Calculated properties

crystal & case & method & remark & result \\
\hline
GaAs (gallium monoarsenide) & Zn at an interstitial site, charge +1, 1 unpaired electron, no free-carrier scattering, 1e20 defects/cm³ & r2SCAN + T-matrix and Boltzmann transport & this method missed its lab check on dopants that give free carriers; the defect's scattering is probably a little low; leaves out scattering by the defect's spin or reorientation & mode-averaged phonon-defect scattering rate at 0.5 THz with only the interatomic force constants (IFCs) perturbed 0.018 ns⁻¹; mode-averaged phonon-defect scattering rate at 1 THz with only the interatomic force constants (IFCs) perturbed 0.31 ns⁻¹; mode-averaged phonon-defect scattering rate at 1.5 THz with only the interatomic force constants (IFCs) perturbed 3.3 ns⁻¹; mode-averaged phonon-defect scattering rate at 2 THz with only the interatomic force constants (IFCs) perturbed 34 ns⁻¹; mode-averaged phonon-defect scattering rate at 3 THz with only the interatomic force constants (IFCs) perturbed 26 ns⁻¹; mode-averaged phonon-defect scattering rate at 4 THz with only the interatomic force constants (IFCs) perturbed 61 ns⁻¹ \\
CH$_{2}$ adsorbed on CH$_{3}$-precovered Mo(321) with 7.2 CH$_{3}$ per nm² & 1.11 nm² cell & rev-vdW-DF2 & the search may have missed a lower arrangement of the layer & net atoms-in-molecules (AIM) charge of the adsorbate -0.81 e; adsorption-induced work function change -0.04 eV; largest harmonic frequency of the adsorbed species 2979 cm⁻¹ \\